First-principles data

LaY3Pd4 [Pm] was studied in r2SCAN meta-GGA, where its mean Bader atomic volume of lanthanum equals 22.6 Å³, its mean Bader atomic volume of yttrium equals 16.5 Å³ and its mean Bader atomic volume of palladium equals 28.0 Å³. Within r2SCAN+rVV10, Ir1 Sn1 Te4 [C2/m] is found to have an absorption cross section per unit volume of a small sphere in water from 400 to 700 nm of 14 μm²/μm³ and an absorption cross section per unit volume of a small sphere in water from 700 to 1350 nm of 4.2 μm²/μm³. Within r2SCAN+U, huntite-type LaFe3(BO3)4 is found to have a B0 of 174 GPa. Within r2SCAN meta-GGA, F1 Na3 Se1 [Pm-3m] is found to have an electron effective mass of 0.30 mₑ. Br4 H4 In1 N1 [I41/a] was studied in r2SCAN+rVV10, where its electron effective mass equals 0.50 mₑ. Within r2SCAN meta-GGA, MgNi15Sn4 [P4/mmm] is found to have a volume magnetization μ0M of 0.11 T and a spin polarisation at the Fermi level of -63 %. Ca6As2PN [P21/c] was studied in r2SCAN+rVV10, where its first-neighbor distance r(Ca–N) equals 2.44 Å, its first-neighbor distance r(Ca–P) equals 2.75 Å and its first-neighbor distance r(Ca–As) equals 2.95 Å. Fe1 La1 Mn1 P2 [I-4m2] was studied in r2SCAN meta-GGA, where its ωp equals 1.51 eV, its root-mean-square Fermi velocity equals 2.00 ×10⁵ m/s, its interconnect figure of merit ρλ equals 45.6 ×10⁻¹⁶ Ω m², its lowest plasma frequency ωp equals 1.31 eV, its max. plasma freq. equals 1.61 eV and its resistivity scaling figure of merit ρλ for the best axis equals 42.3 ×10⁻¹⁶ Ω m².